Simulation summary

* P63/mmc Tl(0001) on P63/m Si3N4(10-10), fit 2: r2SCAN+rVV10 (remark: this method failed a lab check: work of separation) interfacial work of separation 1.27 J m⁻²
* film of Rh(110) on Dy2O3(110): r2SCAN+rVV10 with HSE06 band edges (remark: this method failed a lab check: a barrier's change between two metals on one substrate; 4f levels left out) n-type Schottky barrier 2.34 eV, p-type Schottky barrier 3.15 eV
* interface between Cd(0001) and ZnF2(110): r2SCAN+rVV10 with HSE06 band edges n-type Schottky barrier 1.03 eV
* LiCl(100)/SnO2(100) heterojunction: r2SCAN+rVV10 with HSE06 band edges barrier height for holes going from LiCl to SnO2 0.505 eV, barrier height for electrons going from SnO2 to LiCl 5.55 eV
* Cu(111) covered by MoSi2(110), fit 2: r2SCAN+rVV10 interfacial work of separation 3.33 J m⁻², shortest nearest-neighbour distance across the interface 2.55 angstrom, work function of MoSi2 minus that of Cu -0.807 eV
* CoSi2 on InP(001): DFT-r2SCAN interface energy per unit area 1.47 J m⁻²
* I41/amd HfSiO4(100) on F-43m GaSb(110): r2SCAN+rVV10 interfacial work of separation 0.790 J m⁻², shortest nearest-neighbour distance across the interface 2.01 angstrom, dipole-induced potential shift at the interface -0.0548 eV
* Na/Si(110): DFT-r2SCAN interface energy per unit area 0.450 J m⁻²
* LiRhO2(0001) covered by RuO2(101): r2SCAN+rVV10 shortest nearest-neighbour distance across the interface 1.84 angstrom, dipole-induced potential shift at the interface 2.66 eV
* Fm-3m Ca(110) on Pm-3m TlBr(110): r2SCAN+rVV10 shortest nearest-neighbour distance across the interface 2.79 angstrom, dipole-induced potential shift at the interface -0.839 eV
* Ga2AsP(100) [zincblende (110)] covered by TiTe2(0001): r2SCAN+rVV10 shortest nearest-neighbour distance across the interface 3.25 angstrom, dipole-induced potential shift at the interface 0.0380 eV
* Ni3Te2 (P21/m): DFT-r2SCAN work of adhesion to MgO(001) (r2SCAN) 0.12 J m⁻², interface energy with MgO(001) (r2SCAN) 1.28 J m⁻², r2SCAN adhesion-to-cohesion ratio on the (001) surface of MgO 0.20
* SiO2(101) (P41212) covered by PdF4(100): r2SCAN+rVV10 shortest nearest-neighbour distance across the interface 1.57 angstrom, dipole-induced potential shift at the interface -0.630 eV
* film of Hf3Ge2(110) on ScAl3N4(010) [wurtzite (11-20)]: r2SCAN+rVV10 with HSE06 band edges (remark: this method failed a lab check: a barrier's change between two metals on one substrate) n-type Schottky barrier 1.99 eV, p-type Schottky barrier 3.05 eV
* InSe on SnS2: r2SCAN+rVV10 with HSE06 band edges (remark: this method failed a lab check: barrier for holes) barrier height for holes going from SnS2 to InSe -0.906 eV
* Ba3As2O8(0001) covered by PtCoO2(0001): r2SCAN+rVV10 shortest nearest-neighbour distance across the interface 2.22 angstrom, dipole-induced potential shift at the interface 4.86 eV
* InN(10-10)/Ag2ZnSnS4(001) heterojunction: r2SCAN+rVV10 with HSE06 band edges barrier height for holes going from InN to Ag2ZnSnS4 -0.202 eV, barrier height for electrons going from Ag2ZnSnS4 to InN -0.842 eV
* film of ScPt3(110) on BP(110): r2SCAN+rVV10 with HSE06 band edges (remark: this method failed a lab check: a barrier's change between two metals on one substrate) n-type Schottky barrier 1.41 eV, p-type Schottky barrier 0.543 eV
* Zn on Cd2SeTe(110): r2SCAN with HSE06 band edges (remark: this method failed a lab check: a barrier's change between two contacts on one III–V crystal; this method failed a lab check: a barrier's change between two nitrides or other such compounds on Si or Ge) n-type Schottky barrier 0.0782 eV, p-type Schottky barrier 1.02 eV
* Ba3MgNb2O9(11-20) covered by HoHg(110): r2SCAN+rVV10 (remark: this method failed a lab check: work of separation) interfacial work of separation 1.66 J m⁻²
* K on CdS(0001): r2SCAN with HSE06 band edges (remark: this method failed a lab check: a barrier's change between two contacts on one III–V crystal; this method failed a lab check: a barrier's change between two nitrides or other such compounds on Si or Ge) n-type Schottky barrier -0.133 eV, p-type Schottky barrier 2.30 eV
* P4/mcc NbTe4(100) on Im-3m W(110): r2SCAN+rVV10 interfacial work of separation 1.94 J m⁻², shortest nearest-neighbour distance across the interface 2.68 angstrom, work function of NbTe4 minus that of W -0.101 eV
* K2Se(110)/MgAs4(103) heterojunction: r2SCAN+rVV10 with HSE06 band edges barrier height for holes going from K2Se to MgAs4 -1.37 eV, barrier height for electrons going from MgAs4 to K2Se 0.192 eV
* cadmium polonide (F-43m): r2SCAN+rVV10 bulk modulus B 37 GPa